First-principles data

[r2SCAN+rVV10] Fm-3m LaTe(100) on F-43m GaAs(100) (remark: this method failed a lab check: work of separation): W_sep = 1.03 J m⁻²